Crystal  Space group  System  Functional  Mean atomic volume [Å3/atom]
HfTi₄CN₄  R3m, no. 160  (0001)-plane biaxial strain: -1.5%  PET-OMAD-S (machine-learned potential)  10